DFT results

Hf3Cu4Si2 [P-62m], Co substituting for Cu (12-fold site), 1 in 12
functional: vdW-DF2
remark: doubtful: it includes the strain energy of another functional's geometry
substitution energy E_sub: -0.3 eV

Pt4S2Se3Te3, Bi_Te center (site 1 of 3) in a sheet, site fraction 1/6
functional: SCAN+rVV10
theoretical energy gap between occupied and unoccupied states: 0.000 eV

HfTi2GeO8 [Immm, #71], (010) surface plane, 9.7 Å thick
functional: BEEF-vdW
electron affinity χ: 6.0 eV

Y2CF2 [P-3m1, #164], (11-20) surface plane, 7.3 Å thick
functional: HSE03+SOC
theoretical min. direct gap: 1.712 eV

HgZnSSe [P2221, #17], (110) surface plane, 12.2 Å thick
functional: r2SCAN meta-GGA
electron affinity χ: 4.4 eV

WAs2 (tungsten diarsenide) [C2/m, #12]
functional: r²SCAN+D3(BJ)
DOS within ~0.4 eV of E_F: 0.365 states/eV per atom

Sc6N5 [C2/m, #12], (110) surface plane, 4.5 Å thick
functional: HSE06 hybrid DFT
DOS within ~0.2 eV of E_F: 0.463 states/eV per atom

Sn3GeSi8 [P3m1, #156], P_Si center (site 6 of 8), site fraction 1/24
functional: SCAN+rVV10
remark: doubtful
total spin magnetic moment of the cell: 0.333 Bohr magnetons
largest on-site spin moment: 0.010 Bohr magnetons

Ti2Sn2SSe7 [P1, #1], V_Sn[0] center (next to 6 Se), supercell of 36 atoms
functional: r²SCAN+D3(BJ)
remark: doubtful: the average over energy may be far from the value at the Fermi level itself, and can even change the other way
DOS within ~0.4 eV of E_F: 0.206 states/eV per atom

Ga2AlN3 [C2221, #20], (110) surface plane, 8.5 Å thick
functional: r²SCAN+D3(BJ)-ATM+SOC
valence band maximum below the vacuum level: 5.9 eV

C15 TiCo2, Ca_Ti center, site fraction 1/8
functional: DFT (PBEsol)
DOS within ~0.4 eV of E_F: 1.352 states/eV per atom

Pd3In [P63/mmc], (0001) surface, 9.1 Å film
functional: rVV10
work function φ: 5.1 eV